Calculated properties

Q: What does r2SCAN+rVV10 give for Zn$_4$MnSe$_5$ (zinc manganese selenide) (I$\bar{4}$)?
A: The mean electron effective mass is 0.19 electron masses.

Task: estimate the r2SCAN+rVV10 result for FrNdZnSe$_3$ (francium neodymium zinc selenide) (Cmcm).
Answer: mean electron effective mass 0.45 electron masses